* CaGaN (P4/mmm): r2SCAN density 4.185 g/cm³, mean distance to the nearest neighbour 2.159 Å, lattice constant a 3.504 Å, lattice constant c 4.000 Å, mean distance from the Ga site to its 2 nearest neighbours 2.000 Å; vs experiment: CaGaN (phase not stated): density = 4.29 g/cm³ (tetragonal)
* Ti2W2N3 (I4/mmm): r2SCAN density 11.24 g/cm³, mean distance to the nearest neighbour 2.095 Å, lattice constant a 4.241 Å, lattice constant c 8.303 Å, mean distance from the W site to its 4 nearest neighbours 2.098 Å
* Cu3AsS4 (I-42m): r2SCAN density 4.511 g/cm³, mean distance to the nearest neighbour 2.268 Å, lattice constant a 5.259 Å, lattice constant c 10.48 Å, mean distance from the As site to its 4 nearest neighbours 2.261 Å; vs experiment: density = 4.38 g/cm³ (tetragonal, natural mineral, minor Sb), a = 5.289, c = 10.44 Å (luzonite)
* NbAu (P4/nmm): r2SCAN density 13.61 g/cm³, mean distance to the nearest neighbour 2.857 Å, lattice constant a 2.857 Å, lattice constant c 8.666 Å, mean distance from the Nb site to its 12 nearest neighbours 2.935 Å
* W3TiSi8 (P4/mmm): r2SCAN density 8.429 g/cm³, mean distance to the nearest neighbour 2.609 Å, lattice constant a 3.203 Å, lattice constant c 15.83 Å, mean distance from the Ti site to its 10 nearest neighbours 2.643 Å
* SrNiZnGa (R3m): r2SCAN density 5.527 g/cm³, mean distance to the nearest neighbour 2.609 Å, lattice constant a 4.221 Å, lattice constant c 16.44 Å, mean distance from the Ni site to its 6 nearest neighbours 2.486 Å
* CaB2ZrO6 (R-3c): HSE06 density 3.601 g/cm³, mean distance to the nearest neighbour 1.549 Å, lattice constant a 4.909 Å, lattice constant c 33.00 Å, mean distance from the Zr site to its 6 nearest neighbours 2.095 Å
* La4CS2 (Cmmm): r2SCAN density 5.352 g/cm³, mean distance to the nearest neighbour 2.754 Å, lattice constant a 8.491 Å, lattice constant b 11.59 Å, lattice constant c 3.985 Å, mean distance from the La site to its first shell of neighbours 2.840 Å
* HfTiMo2Si4 (Pm): r2SCAN density 7.372 g/cm³, mean distance to the nearest neighbour 2.536 Å, lattice constant a 4.927 Å, lattice constant b 4.013 Å, lattice constant c 6.051 Å, β of the conventional cell 92.45 °
* CrMoRu (Imma): r2SCAN density 10.01 g/cm³, mean distance to the nearest neighbour 2.547 Å, lattice constant a 4.807 Å, lattice constant b 5.015 Å, lattice constant c 6.856 Å, mean distance from Cr to its 6 nearest neighbours 2.428 Å
* Ta2MoCB2 (Pm): r2SCAN density 11.72 g/cm³, mean distance to the nearest neighbour 1.929 Å, lattice constant a 4.732 Å, lattice constant b 3.196 Å, lattice constant c 4.797 Å, β of the conventional cell 106.4 °
* MgSiN2 (R3m): r2SCAN density 3.091 g/cm³, mean distance to the nearest neighbour 1.779 Å, lattice constant a 3.072 Å, lattice constant c 15.86 Å, mean distance from the Si site to its first shell of neighbours 1.632 Å; vs experiment: MgSiN2 (Pna21): density = 3140 kg/m³ (ceramic, 300 K)
* Pb2MnO2Cl2 (I4/mmm): r2SCAN+rVV10 density 7.197 g/cm³, mean distance to the nearest neighbour 2.417 Å, lattice constant a 4.136 Å, lattice constant c 15.44 Å, mean distance from the Pb site to its 4 nearest neighbours 2.643 Å
* Ge4S2SeTe (R3m): PBEsol (remark: doubtful: the cell's symmetry or starting geometry may have kept it from a lower structure) density 5.492 g/cm³, mean distance to the nearest neighbour 2.742 Å, lattice constant a 3.922 Å, lattice constant c 38.22 Å, mean distance from the Ge site to its 6 nearest neighbours 2.771 Å
* La2ScCu (P4mm): PBEsol density 6.376 g/cm³, mean distance to the nearest neighbour 3.030 Å, lattice constant a 3.464 Å, lattice constant c 8.383 Å, mean distance from the Cu site to its 4 nearest neighbours 2.757 Å
* Na3VS3Se (R3m): HSE06 density 1.504 g/cm³, mean distance to the nearest neighbour 2.401 Å, lattice constant a 9.873 Å, lattice constant c 11.57 Å, mean distance from the Na site to its 4 nearest neighbours 2.818 Å